orthorhombic (Pca2_1) Hf0.5Zr0.5O2(001) ferroelectric capacitor with Mo(110) electrodes at zero bias, 8 cation planes thick, ordered alloy, bcc Mo strained to fit the film, abrupt single-domain model, polarization counted from cubic fluorite, with W in place of the metal of the electrode's first plane at its top interface
functional: LDA on r²SCAN+rVV10 geometries
remark: not checked against measurements; such voltages were far off in lab checks, mostly with the wrong sign
built-in potential Vbi (n-type Schottky barrier at the top electrode minus that at the bottom, at D = 0): 0.16 V

a shorted capacitor of polar (Pca21) Hf0.5Zr0.5O2 (111) between Ru(0001) electrodes, 6 cation planes thick, ordered alloy, hcp Ru strained to fit the film, abrupt single-domain model, polarization counted from cubic fluorite, with Ta in place of the metal of the electrode's first plane at its top interface
functional: RPBE on r²SCAN+rVV10 geometries
remark: not checked against measurements; an electrode reconstructed; such voltages were far off in lab checks, mostly with the wrong sign
built-in potential Vbi (n-type Schottky barrier at the top electrode minus that at the bottom, at D = 0): -0.57 V

tetragonal PbZr0.5Ti0.5O3(001) thin film (space group P4mm) with platinum (001) top and bottom electrodes shorted together, 16 cation planes thick, ending in (Zr,Ti)O2 below and PbO above, ordered alloy, fcc Pt strained to fit the film, abrupt single-domain model
functional: PBEsol on r²SCAN+rVV10 geometries
remark: not checked against measurements; such voltages were far off in lab checks, mostly with the wrong sign
built-in potential Vbi (n-type Schottky barrier at the top electrode minus that at the bottom, at D = 0): 0.44 V

a shorted capacitor of polar (Pca21) HfO2 (001) between Ti-ended TiN(111) electrodes, 8 cation planes thick, rock-salt TiN strained to fit the film, abrupt single-domain model, polarization counted from cubic fluorite, with 1 O added for each outermost cation at its top interface
functional: PBEsol on r²SCAN+rVV10 geometries
remark: not checked against measurements; such voltages were far off in lab checks, mostly with the wrong sign
built-in potential Vbi (n-type Schottky barrier at the top electrode minus that at the bottom, at D = 0): 0.03 V

a shorted capacitor of polar (Pca21) Hf0.5Zr0.5O2 (001) between O-ended IrO2(100) electrodes, 8 cation planes thick, ordered alloy, rutile IrO2 strained to fit the film, abrupt single-domain model, polarization counted from cubic fluorite, with 1/2 O removed and 1/2 F added for each outermost cation at its top interface
functional: PBEsol on r²SCAN+rVV10 geometries
remark: not checked against measurements; an electrode reconstructed; such voltages were far off in lab checks, mostly with the wrong sign
built-in potential Vbi (n-type Schottky barrier at the top electrode minus that at the bottom, at D = 0): -0.39 V